Calculated properties

crystal  symmetry  functional  real permittivity ε′ at 633 nm  ε$_2$ at 633 nm
ZrPd$_5$Zn  P4/mmm, no. 123  DFT (r2SCAN)  23  17